Calculated properties

| compound | method | remark | ΔHr(T = 298 K) [kJ/mol] |
|---|---|---|---|
| gas-phase reaction Ta(CH3)3Cl2 → Ta(CH3)Cl2 + C2H6 | r²SCAN+rVV10//PBE0-D3(BJ) | not checked against measurements; a ground state's spin is unsure | 174.7 |